Computed values

DFT-PBEsol run on hafnium sulfide Hf2S in P63/mmc, hexagonal finished: average volume per atom = 18.9 Å³/atom
DFT-HSE06 run on calcium iridium oxide Ca6IrO in P-31m, trigonal finished: ΔH_f = -0.66 eV/atom
DFT (LDA) run on InGaSe2 in P4/mmm finished: average volume per atom = 22.0 Å³/atom
DFT-PBEsol run on zinc aluminum tin oxide ZnAl2SnO6 in R3, rhombohedral, R3 order with 23% unlike pairs finished: total energy with respect to the R3 configuration with 100% unlike-atom pairs = 34.89 meV per atom
LDA+U run on C8H12Cl4N4O2V2 in P-1, triclinic, at 2 GPa finished: net magnetic moment μ = 0.06 μB/atom
DFT-r2SCAN run on intermetallic RhNiAgIn3 in Amm2, orthorhombic finished: average volume per atom = 17.1 Å³/atom
MS-PBEl run on Zr2MnIr2CuAl2 in P-4m2, tetragonal, P-4m2 order with 100% unlike pairs finished: DOS near E_F (about ±0.4 eV) = 0.455 states/eV per atom
DFT-HSE06 run on Ag6Si2O7 in P2/c, monoclinic (remark: doubtful: the cell may not be fully relaxed) finished: photon energy at which the absorption coefficient reaches 10 μm⁻¹ = 2.809 eV, reflectivity R(λ = 589 nm) = 16.05 %, extinction coefficient k at 589 nm = 0.053
AM05 run on LiBaSr3B3N6 in R-3m, rhombohedral finished: computed energy gap = 2.28 eV
WC run on ZrCoGe in Pnma finished: computed energy gap = 0.00 eV
PET-OMat-S (machine-learned potential) run on intermetallic Ta2Nb2Ni5 in Immm, orthorhombic (remark: without LO-TO splitting) finished: maximum zone-center phonon frequency (no LO-TO splitting) = 240 cm-1
PET-OMat-S (machine-learned potential) run on intermetallic Ni2CuIn2 in P3m1, trigonal finished: ΔH_f = -0.05 eV/atom